Computed values

Crystal	Space group	Theory	Shear modulus G [GPa]	Young's modulus E [GPa]
orthorhombic HfMnGe	#62	r2SCAN	88	216